Within B3LYP-D4/C-PCM with no outer waters, [SnCl2(H2O)2] dissolved in water (seesaw, S = 0) is found to have a O-H bond length of the most positive H of 0.972 Å, a zero-point energy of 127.7 kJ/mol and a coordination number of Sn of 4. the aqueous species Ru(HO2)2(H2O)4⁺ (octahedral, doublet, ligand bound by 2 O, protonated at O ×2; ligand, in any protonation state: peroxide) was studied in B3LYP-D4/C-PCM with no outer waters, where its O-H bond length of the most positive H equals 0.972 Å, its zero-point energy equals 357.1 kJ/mol and its coordination number of Ru equals 6. Within B3LYP-D4/C-PCM with no outer waters, aqueous [Ti(C10H12N2O8)(H2O)] (distorted pentagonal bipyramidal, singlet, ligand bound by 2 amine N and 4 carboxyl O; ligand, in any protonation state: ethylenediaminetetraacetate) is found to have a O-H bond length of the most positive H of 0.971 Å, a zero-point energy of 698.4 kJ/mol and a coordination number of Ti of 7. Within B3LYP-D4/C-PCM with no outer waters, [Hf(C2H5O2)(OH)3(H2O)] dissolved in water (distorted octahedral, singlet, ligand bound by 1 alcohol O and 1 alcohol OH, protonated at coordinated alcohol O; ligand, in any protonation state: ethylene glycol) is found to have a O-H bond length of the most positive H of 0.971 Å, a zero-point energy of 356.8 kJ/mol and a coordination number of Hf of 6. Within B3LYP-D4/C-PCM with no outer waters, aqueous [Fe(C4H4O6)(H2O)3] (octahedral, quintet, ligand bound by 1 alcohol OH and 2 carboxyl O, protonated at alcohol O and coordinated alcohol O; ligand, in any protonation state: L-tartrate) is found to have a O-H bond length of the most positive H of 0.971 Å, a zero-point energy of 431.4 kJ/mol and a coordination number of Fe of 6. Within B3LYP-D4/C-PCM with no outer waters, [RuF(OH)(H2O)4]²⁺ dissolved in water (spin-1 octahedral complex) is found to have a O-H bond length of the most positive H of 0.976 Å, a zero-point energy of 319.7 kJ/mol and a coordination number of Ru of 6. [Hg(SO4)(H2O)5] dissolved in water (octahedral, singlet, ligand bound by 1 sulfuryl O; ligand, in any protonation state: sulfate) was studied in B3LYP-D4/C-PCM with no outer waters, where its O-H bond length of the most positive H equals 0.972 Å, its zero-point energy equals 361.0 kJ/mol and its coordination number of Hg equals 6. [MoO2(C2HO4)2(H2O)2] dissolved in water (distorted octahedral, singlet, ligand bound by 2 carboxyl O, protonated at carboxyl O ×2; ligand, in any protonation state: oxalate) was studied in B3LYP-D4/C-PCM with no outer waters, where its O-H bond length of the most positive H equals 0.981 Å, its zero-point energy equals 348.2 kJ/mol and its coordination number of Mo equals 6.